* Fe2Co (I4/mmm): RPA@PBEsol (remark: doubtful: it includes the strain energy of another functional's geometry) ΔHf -0.09 eV atom⁻¹
* C6H12N4O8Si (No. 2): MS1 (remark: doubtful: it includes the strain energy of another functional's geometry) ΔHf -0.36 eV atom⁻¹